r2SCAN+rVV10 gives P42/nmc-phase HfO<sub>2</sub> with 50% Zr on the cation sublattice, dopants filling neighbouring cation planes one by one, the planes normal to the c axis of the polar phase (no applied stress or strain, modeled with a Hf<sub>16</sub>Zr<sub>16</sub>O<sub>64</sub> cell) a calculated energy band gap (counting any defect levels) of 4.82 eV.
r2SCAN+rVV10 gives atomic F adsorbed on α-cristobalite SiO2(101) with 4.9 single silanols per nm² (coverage 0.61 per nm², reacted: HF (with H from the surface, unbound)) (remark: this method missed its lab check; other products may be lower) a reactive chemisorption energy, gas-phase reference (negative = exothermic) of -1.18 eV.
rev-vdW-DF2//r2SCAN+rVV10 gives the reaction MoCl5 → MoCl4* + Cl* at a full inhibitor layer of 3-hexyne (bound by hexyne → C6H9* + ½ H2; 3.2 per nm²), less one molecule per cell, on clean Ru(0001) surface (supercell area of 1.57 nm²) (remark: not checked against measurements; its electronic state is in doubt) an energy of the adsorbed products relative to the separated reactants of -3.32 eV.
DFT-r2SCAN predicts that an In atom (bonded to 5 O; 3.90 Å from the defect) at an O vacancy holding one H (charge +1; as H on metal; the missing O was bonded to 1 In and 3 Ga; nearest metals Ga at 1.8 Å, In at 2.0 Å, Ga at 2.5 Å, Ga at 2.7 Å and Ga at 3.0 Å) in amorphous In-Ga mixed oxide with a molar In-to-Ga ratio of 1:1 (remark: such values missed their lab check, which had only other elements; a learned potential made the glass) has a ¹¹⁵In C_Q of 177 MHz and an asymmetry parameter of the nuclear quadrupole interaction of 0.80.
HSE06-D3//r2SCAN+rVV10 gives SiMe3(NEt2) adsorbed on amorphous Si3N4 with 4.3 NH2 and 4.3 NH per nm² (adsorbed as the whole molecule, 0.86 per square nanometre) (remark: not checked against measurements; one small patch, and a learned potential made the glass; the surface is metastable, as it has a lower form) a binding energy to the surface (negative if bound) of -0.87 eV.
ωB97M(2)//PBE0-D3(BJ) gives the gas-phase reaction AlMe3(PH3) → AlMe3 + PH3 (remark: this method missed its lab check) a BDE at 298 K of 39.0 kJ mol⁻¹.
DFT-r2SCAN predicts that a Zn atom (bonded to 5 O; 3.73 Å from the defect) at interstitial H (charge -1; as H on metal; nearest metals Ga at 1.7 Å, Zn at 1.7 Å, In at 3.0 Å, Ga at 3.0 Å and In at 3.2 Å) in amorphous In-Ga-Zn oxide (In:Ga:Zn = 2:2:1) (remark: not checked against measurements; a learned potential made the glass; usually not the lowest form at this charge; includes a lasting rearrangement of the glass; without the cell's charged background, about 0.2 eV higher per unit of positive charge; with the core hole its sign may differ) has an initial-state ΔBE(Zn 1s) vs. the Zn mean in the defect-free film of -0.26 eV and an initial-state chemical shift of the Zn 1s XPS binding energy from the same atom's defect-free value of 0.02 eV.
r2SCAN with HSE06 band edges predicts that tin at the gallium position (Sn<sub>Ga</sub>) in GaInO<sub>4</sub>Zn (space group R3m) (using elemental reference phases for the atomic chemical potentials) (remark: not checked against measurements) has an energy of defect formation with the Fermi level at the gap centre of 0.50 eV and a favored charge state for the Fermi level at the gap center of 1 e.
PBEsol ΔSCF on r2SCAN geometries gives O on C's site in 4H-SiC (space group P63mc) (4H polytype, charge +2, on the C site with 4 Si at 1.88 to 1.90 Å, atom: Si with 3 C at 1.84 Å and 1 O at 2.00 Å, 2.0 Å from the defect) (remark: such values missed their lab check; the frozen core may make Si's shifts 10 to 20% too large) a Si 2p binding energy shift with respect to the corresponding site in the pristine bulk of 1.74 eV and a Si 2p XPS chemical shift vs. the mean of all silicon sites in the defect-free crystal of 1.72 eV.
PBE0-D3(BJ) on r2SCAN+rVV10 geometries predicts that the reaction Si-H + H2 → Si-H + H2 of one molecule with one Si-H bond in hydrogenated amorphous silicon nitride (SiN:H) with 20% H (modelled as Si44N62H26) (at one 1.45 Å bond picked as typical, with the attacked Si bonded to 1 H and 3 N, and the leaving H to 1 Si) (remark: the glass is a bond-switching model; a higher saddle may lie on the way) has a calculated zone-centre energy gap of the cell at the reaction's saddle point of 5.55 eV.
optB86b-vdW predicts that a parallel bilayer of WSe2 sliding from AbA BcB to AbA CaC stacking (at -1% biaxial strain, sites lettered from the bottom, anions in capitals) (remark: the same calculation in r2SCAN+rVV10 missed its lab check; sensitive to the choice of valence shells) has a domain wall width w<sub>shear</sub> (FK model) of 4.35 nm.
HSE06 on r2SCAN geometries gives an O atom (neighbours Zn at 1.94 Å (which has 4 O), Ga at 1.96 Å (5 O), Ga at 2.06 Å (4 O), Zn at 2.16 Å (4 O); 3.0 Å from the defect) at an O vacancy holding two H (charge +1; as one H on metal and a hydroxyl; the missing O was bonded to 3 Ga; nearest metals Ga at 1.8 Å, Ga at 1.9 Å, Ga at 2.3 Å, Zn at 2.8 Å and Ga at 3.0 Å) in amorphous Ga-Zn mixed oxide with a molar Ga-to-Zn ratio of 5:1 (remark: a learned potential made the glass; this form is never the stable one in HSE06) a s-projected atomic spin population (PAW sphere) of 0.010 electrons and a spin-up minus spin-down p occupancy of the atom's PAW sphere of 0.065 electrons.
a mean-field microkinetic model on optB88-vdW//rev-vdW-DF2 (worse than guessing on published processes) gives a thermal ALD recipe for PtSi (pulse order: PtF<sub>6</sub>, SiH<sub>4</sub>) on PtSi(011) with Si surface termination (b < a < c cell) (doses: 10 Pa for 2 s then 100 Pa for 10 s, with 5 s purges) (remark: this model missed its lab check; some by-products' volatility is assumed; saturation is unsure, as dense layers rebuild the surface; self-limited growth, off the film's composition; not yet steady; the outcome rests on a by-product's vapour pressure, which is very unsure) a net per-cycle Pt growth at 100 °C of 0.29 atoms/nm² and a net per-cycle Si growth at 100 °C of 0.00 atoms/nm².
transition-state theory on r2SCAN+rVV10 predicts that the reaction F* + H* → HF(g) (recombinative desorption) at two bonded surface atoms (Si-F and Ge-H) on Si(110) (rest of the surface covered with H) (simulation cell of area 1.25 nm²) (remark: this method missed its lab check on barriers; the products lie above the transition state) has a log_10 of the elementary rate constant k in s⁻¹ for passage over the barrier at T = 400 °C of -7.1, a log_10 of the elementary rate constant k in s⁻¹ for passage over the barrier at T = 600 °C of -2.4, a log_10 of the elementary rate constant k in s⁻¹ for passage over the barrier at T = 800 °C of 0.6 and a log_10 of the elementary rate constant k in s⁻¹ for passage over the barrier at T = 1000 °C of 2.6.
r2SCAN-D4/SMD//B3LYP-D4 with no outer waters gives the complexation of aqueous Zr(OH)<sub>4</sub>(H<sub>2</sub>O)<sub>2</sub> by C<sub>5</sub>H<sub>8</sub>O<sub>2</sub> to form Zr(C<sub>5</sub>H<sub>7</sub>O<sub>2</sub>)(OH)<sub>3</sub>(H<sub>2</sub>O) plus 2 H<sub>2</sub>O (ligand, in any protonation state: acetylacetonate) (remark: not checked against measurements, and ωB97M-V/SMD's mean absolute error on binding constants is 8.1 log units) a log10(K<sub>eq</sub>) at T = 25 °C of 10.2.
r2SCAN+rVV10 gives the band of the bend of OH bonded to two Hf (the 2nd highest in wavenumber of 3 such; 4 modes per cell) at the reacting site before the step O-H* + HfCl4 → O-HfCl3* + HCl on hydroxylated (001) face of monoclinic-phase HfO<sub>2</sub> with bridge-bonded OH at an areal density of 7.6 nm⁻² (simulation cell of 1.1 nm²) (remark: not checked against measurements) a surface-normal component of the infrared intensity per cell of 62 km/mol.